First-principles data

formula & functional & remark & result \\
\hline
F-43m AlP(100) on C2221 BaNb2O6(021) & r2SCAN+rVV10 & - & W$_{sep}$ 1.05 J m-2; shortest nearest-neighbor distance across the interface 1.77 Å; interfacial dipole shift 2.50 eV \\
Fd-3m ZnRh2O4(111) on P63/mmc MoTe2(0001) & r2SCAN+rVV10 with HSE06 band edges & - & valence band lineup (ZnRh$_{2}$O$_{4}$ measured from MoTe$_{2}$) -0.526 eV; conduction band lineup (ZnRh$_{2}$O$_{4}$ measured from MoTe$_{2}$) 1.20 eV \\
Sc$_{0.7}$Y$_{0.3}$O$_{1.5}$ on a 4H-SiC substrate & r2SCAN with hybrid band edges & a learned potential made the glass & hole tunneling barrier 2.25 eV \\
PbF$_{2}$(110)/BiSe$_{2}$(100) interface & r2SCAN+rVV10 & - & W$_{sep}$ 0.614 J m-2; shortest nearest-neighbor distance across the interface 2.33 Å; interfacial dipole shift -0.923 eV \\